amorphous In2O3 (a-In2O3), O atom (bonded to 3 In; 3.09 Å from the defect) at an O vacancy (charge 0; the missing O was bonded to 4 In; nearest metals In at 2.0 Å, In at 2.2 Å, In at 2.5 Å, In at 2.5 Å and In at 3.4 Å) by r²SCAN (remark: such values missed their lab check; a learned potential made the glass; it may ionize in a larger cell) => ¹⁷O quadrupole coupling constant (C_Q) 5.58 MHz, asymmetry parameter η of the electric field gradient tensor 0.48
diamond cubic Si [Fd-3m], Au on Si's site next to Se on Si's site, charge +1, spin 1, about C3v symmetry, nucleus: Si with 4 Si at 2.34 to 2.36 Å, 3.86 Å from the atom with the most spin, mean of 6 alike by r2SCAN on HSE06 geometries (remark: the ground state is unsure; the isotropic part lacks core polarization) => ²⁹Si isotropic hyperfine coupling constant -9.58 MHz, ²⁹Si dipolar hyperfine coupling T (A∥ = a_iso + 2T) -2.09 MHz
Mo_Co substitutional defect at the Σ5 (310)[001] symmetric tilt GB in CoSi2 (fluorite), one solute atom per 0.89 nm² by RPBE (remark: not checked against measurements; a lower, rearranged form isn't counted; the solute relaxes over 1 Å off that site) => segregation energy from its most stable form, off the lattice sites beside an empty Co site, in bulk CoSi2 (negative if bound) (most stable site) -1.93 eV
elementary step Ni(CH2CHCH2)2* → Ni(CH2CHCH2)* + CH2CHCH2* over the Ni/Si termination of NiSi(111) after deposition of 7.8 Ni atoms per nm², 1.16 nm² cell by rev-vdW-DF2 (remark: this method missed its lab check on clean surfaces' barriers; the barrier may be far too high, as the path may not begin at the reactant's lowest pose; it binds differently on the clean surface) => E_TS(covered) − E_TS(clean), both relative to the gas phase -0.89 eV
In-Ga-Zn oxide (amorphous, 3:1:1 metal atomic ratio), O atom (bonded to 3 In and 1 Zn; 2.90 Å from the defect) at an O vacancy with one H 4.0 Å away (charge -1; as H on metal; the missing O was bonded to 2 In and 2 Zn; the metals nearest to the vacant site are Ga at 1.6 Å, In at 1.6 Å, Zn at 2.1 Å, Ga at 3.2 Å and Zn at 3.4 Å) by r²SCAN (remark: such values missed their lab check; a learned potential made the glass; it may ionize in a larger cell; metals trap two of the electrons, and in HSE06 such forms are almost never as stable as charge +1) => ¹⁷O quadrupole coupling constant (C_Q) -2.36 MHz, asymmetry parameter η of the electric field gradient tensor 0.70
the reaction Al(CH3)2Cl2* + RuCl3* → Ru(CH3)Cl3* + Al(CH3)Cl2* on Al/Ru-terminated RuAl(110) by harmonic transition-state theory on r2SCAN+rVV10//rev-vdW-DF2 (remark: the same calculation in rev-vdW-DF2 missed its lab check on barriers; close to its periodic image, so may depend on the cell's size; only an estimate, as no saddle converged; the slab's lower magnetic state isn't used) => log10 of the site-normalized backward rate constant in s⁻¹ at unit coverages, 300 °C 3.2
bare Ta(110) surface, surface Ta atom (bonded to 10 Ta, and to Cl of the adsorbate; level with the adsorbate-free surface's top heavy atom; one of 4 alike) beside intact adsorbed MoCl5, coverage 0.81 per nm² by r2SCAN on r2SCAN+rVV10 geometries (remark: at best metastable, as a reacted form is lower) => ground-state partial charge on Ta from Bader analysis 0.02 e, Bader charge of Ta with the core hole (hole charge included) -0.66 e
the transition state of the gas-phase protolysis IrCl3 + N2H4 → Ir(NH2NH)Cl2 + HCl, triplet path, step 1 of 2 by ωB97X-D3(BJ) => H-Cl internuclear distance for the bond formed in going from reactants to products 1.94 angstrom, Mayer bond order of the H–Cl bond formed in the reaction 0.27
an O vacancy with added H near the interface of amorphous SiO2 on amorphous InGaZnO4, 5.6 Å into the amorphous SiO2 from interface 2 by TASK (remark: one site in one model; a metastable level in HSE06; the passivant doesn't stay bonded at the defect; its depth differs with its charge; the same calculation in HSE06 missed its lab check) => ε(+3/+2) − E_VBM, a-InGaZnO4 1.32 eV, ε(+2/+1) − E_VBM, a-InGaZnO4 0.21 eV
gas-phase abstraction Ru(CH2CHCH2)2(cod) + OH → Ru(cyclo[CH2CH2CHCHCH2CHCHCH])(CH2CHCH2)2 + H2O, cod: 1,5-cyclooctadiene by PBE0-D3(BJ)//ωB97X-D3(BJ) (remark: the same calculation in ωB97M-V missed its lab check on transition metals' reaction enthalpies) => H(products) − H(reactants) at 298 K -87.4 kJ mol⁻¹
diamond-cubic Ge [Fd-3m], Ga on Ge's site next to a vacancy of Ge, at the measured lattice, charge -2, spin 1/2, about Cs symmetry, nucleus: Ge with 4 Ge at 2.45 to 2.52 Å, 2.52 Å from the atom with the most spin, mean of 2 alike by PBEsol on HSE06 geometries (remark: probably depends on the cell's size; sensitive to the k-mesh; rough, as it's sensitive to the k-mesh; the isotropic part lacks core polarization) => a_iso(⁷³Ge) -14.8 MHz, ⁷³Ge anisotropic hf coupling A_aniso (A∥ = A_iso + 2A_aniso) -2.53 MHz
Ga1 N1 [P6_3mc], Cu_Ga at the perfect basal screw dislocation, Burgers vector 1/3⟨11-20⟩, line along ⟨11-20⟩, core structure: shuffle set, in the middle of a six-membered ring, one defect per 12.7 Å of line by r²SCAN (remark: this method missed its lab check in Si) => defect–dislocation binding energy at E_F = E_V + 0.16 eV, positive for attraction 1.20 eV, defect–dislocation binding energy at E_F = E_V + 2.15 eV, positive for attraction 1.28 eV
amorphous In-Ga mixed oxide with a molar In-to-Ga ratio of 1:2, O atom (neighbours Ga at 1.82 Å (which has 5 O), Ga at 1.89 Å (5 O), Ga at 2.04 Å (5 O)), defect-free, quenched sample 3 by r²SCAN (remark: not checked against measurements; a learned potential made the glass) => initial-state O 1s core-level binding energy shift relative to the O average in the defect-free film -0.34 eV
organosilicate glass (SiCOH) with CH3/Si = 1/3 (Si30C10O55H30 model), reaction Si-CH3 + HBr → Si-Br + CH4 of one molecule with one Si-CH3 bond, at one 1.83 Å bond picked as typical, with the attacked Si bonded to 3 O and 1 C, and the leaving C to 3 H and 1 Si at angles of 110°, 110° and 112° to the bond, in the product by r2SCAN+rVV10 (remark: the glass is a bond-switching model) => separation between the Si under attack and the incoming molecule's Br 2.19 angstrom
rs-Zn0.67Mg0.33O with 4.17% Sn and 4.17% charge-compensating vacancies on the cation sites, stress-free, one quasi-random Zn28Mg16Sn2O48 cell by HSE06 on r2SCAN+rVV10 geometries (remark: this method missed its lab check) => calculated bandgap energy (counting any defect levels) 3.50 eV
reaction Al(CH3CH(CH2)CH3)3* → Al(CH3CH(CH2)CH3)2* + CH3CH(CH2)CH3* on Al/Ni-terminated NiAl(110) precovered with 1.8 CH3CH(CH2)CH3 per nm², 1.64 nm² cell by rev-vdW-DF2 => Al–C distance in the transition state, breaking bond 2.88 angstrom, imaginary frequency of the transition state (magnitude, rigid slab) 24 1/cm, transition-state net Bader charge of the adsorbate 0.11 e, ΔE_ZPE‡ for the forward reaction 0.01 eV
MeOH adsorbed on InP(100)-(2×2), ending in P dimers with one H each, coverage 0.72 per nm², intact by RPBE-D3//r2SCAN+rVV10 (remark: not checked against measurements) => adsorbate binding energy E_b (more negative = stronger binding) -0.41 eV
non-crystalline GeSe2, reaction Se-Se + HCl → Se-Cl + H-Se of one molecule with one Se-Se bond, lowest found in a search over such bonds by rev-vdW-DF2 on r2SCAN+rVV10 geometries (remark: the same calculation in r2SCAN+rVV10 missed its lab check on reaction energies; a learned potential made the glass; the attacked bond doesn't fully break) => E(product) − E(empty glass) − E(free molecule) 0.11 eV
atomic H on PtSi(011), Si termination, axis convention b < a < c, precovered by 17.7 Pt per nm², 1.58 nm² cell by rev-vdW-DF2 => shortest interfacial H–Pt bond, adsorbate H to surface Pt 1.74 angstrom
beta-Ga2O3 [C2/m], In on Ga's site next to Mg on Ga's site, charge 0, spin 1/2, on the Ga site with 6 O at a mean 2.00 Å and the Ga site with 6 O at a mean 2.00 Å, about C1 symmetry, nucleus: Ga with 4 O at 1.81 to 1.91 Å, 1.91 Å from the atom with the most spin by HSE (remark: the isotropic part lacks core polarization) => isotropic hyperfine parameter a(⁶⁹Ga) -77.6 MHz, b(⁶⁹Ga) (axial hf term, A∥ = a + 2b) 2.22 MHz
sinoite (Si2N2O), point defect B_Si, net spin 1 μB at charge 0 and 0 μB at charge -1 by DD-r2SCAN => generalised configuration coordinate offset ΔQ between the 0 and -1 charge states 1.18 amu^½ Å, largest atomic displacement between the 0 and -1 charge states 0.14 angstrom
amorphous In-Ga mixed oxide with a molar In-to-Ga ratio of 1:1, O atom (bonded to 2 In and 1 Ga at 1.81 to 2.17 Å) (the higher in coupling of 2 such), defect-free, quenched sample 7 by r2SCAN with semicore states (remark: such values missed their lab check; a learned potential made the glass) => ¹⁷O quadrupole coupling constant (C_Q) 5.42 MHz
non-crystalline Nb2O5, reaction Nb-O + HCl → Nb-Cl + H-O of one molecule with one Nb-O bond, at one 1.79 Å bond picked for a low transition state, with the attacked Nb bonded to 6 O, and the leaving O to 2 Nb at an angle of 144° to the bond by rev-vdW-DF2 on r2SCAN+rVV10 geometries (remark: the same calculation in r2SCAN+rVV10 missed its lab check on reaction energies; a learned potential made the glass; other bonds change too; the search is unsure in glasses with a metal; the molecule falls apart with no barrier; the attacked bond doesn't fully break) => E(product) − E(empty glass) − E(free molecule) -0.59 eV
amorphous Ga-Zn mixed oxide with a molar Ga-to-Zn ratio of 1:5, Zn atom (bonded to 4 O at 1.94 to 2.03 Å) (the higher in coupling of 2 such), defect-free, quenched sample 5 by LAK on r2SCAN geometries (remark: such values missed their lab check; a learned potential made the glass) => ⁶⁷Zn NMR quadrupolar coupling parameter C_Q 24.3 MHz
non-crystalline As2Se3, reaction As-Se + H2 → As-H + H-Se of one molecule with one As-Se bond, at one 2.52 Å bond picked for a low product, with the attacked As bonded to 3 Se, and the leaving Se to 2 As at an angle of 87° to the bond by r2SCAN on r2SCAN+rVV10 geometries (remark: not checked against measurements; a learned potential made the glass) => ΔE(free molecule + empty glass → pre-reaction complex) 0.13 eV
4H-SiC, Ge_Si-B_C complex, 4H polytype, charge +1, spin 1, on the hexagonal site of Si and the quasi-cubic site of C, about C1 symmetry, nucleus: Si with 3 C at 1.87 to 1.89 Å and 1 B at 1.99 Å, 1.99 Å from the atom with the most spin by PBEsol on HSE06 geometries (remark: the ground state is unsure) => spin density integrated over the atom's Voronoi cell 0.070 electrons
C1 Ti1 [Fm-3m], He interstitial migration, at rest He takes a site of C and pushes that atom out, under 1 bar of He, as if the solution stayed dilute and no compound formed by r2SCAN + harmonic transition-state theory (remark: not checked against measurements; reaching this path from the most stable site may cost more) => log₁₀[Φ/(atoms m⁻¹ s⁻¹)] at 100 °C -65.9, log₁₀[Φ/(atoms m⁻¹ s⁻¹)] at 400 °C -29.3, log₁₀[Φ/(atoms m⁻¹ s⁻¹)] at 800 °C -12.4
β-Si3N4 [P63/m], B on Si's site next to C on Si's site, net spin 2 μB at charge +1 and 1 μB at charge 0, in a metastable form at charge 0 by DD-r2SCAN => transition level ε(0/+) measured from the VBM 1.41 eV, transition level ε(0/+) measured down from the CBM 5.54 eV
second transition state in the aqueous oxidation of the Si-Ge bond of SiH(OH)2-GeH3 (a cluster model of SiGe) by H2SO5, 3 further explicit waters, etchant at 1 mol/L, its parts already together, multistep oxidation; at this point: H transfer by B3LYP-D4/C-PCM => silicon–germanium separation along the bond to the leaving group 2.401 angstrom, abs(ν_imag) 444 1/cm
gaseous TaF4(NiPr2)⁺, doublet, cation of: (diisopropylamido)tetrafluorotantalum by ωB97X-D3(BJ) (remark: the ion is at best metastable) => ∠(F–Ta–N)_max 125 °
α-Al2O3 [R-3c], point defect C_O, net spin 0 μB at charge +4 and 1 μB at charge +3 by DD-r2SCAN (remark: it has rearranged away from the named sites; the same atoms are lower as another defect; an unsure charge correction; such values missed their lab check) => vertical optical emission energy, conduction band to defect, charge +4 before capture 5.67 eV, optical ionization energy (vertical) for electron detrapping from charge +3 9.58 eV, vertical emission energy for recombination of a valence band hole with the defect in charge state +3 0.57 eV, vertical optical transition energy for hole ionization at q = +4 4.48 eV
ZrN(100) + 9.5 O/nm² (adsorbed on the bare surface), 0.84 nm² cell by r2SCAN+rVV10 (remark: a rebuilt layer, which a real surface needn't reach; from a provisional projection; the slab may be too thin) => ⟨ICOHP⟩ of O–Zr bonds, added O bound to 3 Zr -4.34 eV, mean O-Zr bond order (ICOBI) for added O bonded to 3 Zr 0.59